r²SCAN gives brittle cleavage along a (01-12) sheet of Ca solutes occupying Al lattice sites in Al2O3 (aluminum oxide) in R-3c, No. 167 (corundum-type structure, 2.05 Ca per nm² or 1 per 2 primitive cells of the plane, neutral cell, cut between atomic planes 1.35 Å apart, with O outermost on both sides) (remark: not checked against measurements; may depend on the slab's thickness) a change in the relaxed work of separation per Ca atom (its segregation energy from the crystal to the new surface, negative if it embrittles) of -3.11 eV, a relative change in the relaxed work of separation (from the pure crystal's) of -26.0 % and a relaxed work of separation (both faces together) of 2.91 J/m².